Computed values

Compound & Symmetry & Theory & Fermi-level density of states [per eV per atom] \\
\hline
Ni2Ge & P4/nmm & r²SCAN & 0.26 \\
In4Ni2Er5 & Pbam & r²SCAN & 0.57 \\
SrSb3 & C2/m & r²SCAN+rVV10 & 0.15 \\
Sc5Ge3 & P63/mcm & r²SCAN & 0.55 \\
K2Tl2Te2Se & C2/m & r²SCAN+rVV10 & 0.029 \\
Ag2RhMg3 & P4/mmm & r²SCAN & 0.28 \\
Ti3Ta2Al2 & R-3m & r²SCAN & 0.85 \\
Al9Ni3Si & P63/mmc & r²SCAN & 0.36 \\
AgIr2La4 & R-3m & r²SCAN+rVV10 & 0.73 \\
Ta3MoS8 & Cm & r²SCAN+rVV10 & 0.23 \\
RhBaP & P213 & r²SCAN & 0.27 \\
Bi2Co2Y7 & Imm2 & r²SCAN & 0.62 \\
Sc2Y2Ge2C & I4/mmm & r²SCAN & 0.056 \\
Zn2RhMgBa & P4/mmm & r²SCAN & 0.56 \\
Au2HfGa & I4/mmm & r²SCAN & 0.41 \\
MgIrPdZn & Pmmm & r²SCAN & 0.25 \\
Mn5Mo2VB2 & P4/mbm & r²SCAN & 0.70 \\
Mg5ZnIn2 & I4/mmm & r²SCAN & 0.33 \\
Cu12Sc & I4/mmm & r²SCAN & 0.39 \\
AlRu2Sc8 & Imm2 & r²SCAN & 0.71 \\
ordered LaMg0.5Zn2.5 & Cmcm & r²SCAN & 0.65 \\
ZrMn12 & C2 & r²SCAN & 0.53 \\
Co2ScGeC & Cmcm & r²SCAN & 0.32 \\
Al3Pt12Nb & P4/mmm & r²SCAN & 0.45 \\